formula & symmetry & functional & energy separation between the two highest valence bands [eV] \\
\hline
Na2PtH6 & Fm-3m & r2SCAN & 0.00 \\
caesium perrhenate & Pnma & r2SCAN & 0.00 \\
ordered Hg0.5Cd0.5Se & P-4m2 & r2SCAN+rVV10 & 0.00 \\
Ba3Er2O5Cl2 & I4/mmm & r2SCAN & 0.00 \\
C8H10 & P21/c & r2SCAN+rVV10 & 0.00 \\
caesium chlorate & R3m & r2SCAN & 0.24 \\
C12H17NO4 & C2/c & r2SCAN+rVV10 & 0.00 \\
beta-PdCl2 & R-3 & r2SCAN+rVV10 & 0.00 \\
TlUVO6 & C2 & r2SCAN & 0.48 \\
C16H16ClNO2S2 & Pc & r2SCAN+rVV10 & 0.00 \\
AgTeO3 & P2_1/m & r2SCAN & 0.00 \\
La(SeO3)F & P2_1/m & r2SCAN & 0.00 \\
Na3PbIn3O8 & R-3m & r2SCAN & 0.00 \\
Ba2LaInTe4 & P2/m & r2SCAN+rVV10 & 1.19 \\
Ba3BP3O12 & Ibca & r2SCAN & 0.00 \\
Rb3La(PO4)2 & P-3m1 & r2SCAN & 0.00 \\
CeMgTcN3 & P21/m & r2SCAN & 0.04 \\
Ti2NiPtSn2 & Pm & r2SCAN & 0.00 \\
ordered Cs0.5Li0.5Cl & C2/c & r2SCAN+rVV10 & 0.00 \\
barite-type plumbous sulfate & - & r2SCAN & 0.01 \\
In7GeIrO8 & F-43m & r2SCAN & 0.00 \\
K6H5Cl & C2/m & r2SCAN & 0.00 \\
CsSrNbSe4 & P21/m & r2SCAN+rVV10 & 0.01 \\
MgGa2HfO6 & R3 & r2SCAN & 0.00 \\
LiBBr4 & P-42c & r2SCAN+rVV10 & 0.12 \\
Cs6PbS4 & P6_3mc & r2SCAN+rVV10 & 0.00 \\
thallic bromide & R-3 & r2SCAN+rVV10 & 0.00 \\
CsBaLaCl6 & P-31c & r2SCAN+rVV10 & 0.00 \\
silicon(IV) oxide & P-1 & r2SCAN & 0.01 \\
C23H28N2O5 & C2 & r2SCAN+rVV10 & 0.20 \\
IBrCl2 & P-1 & r2SCAN+rVV10 & 0.37 \\
Cs3NdSm2Te6 & C2/m & r2SCAN+rVV10 & 0.00 \\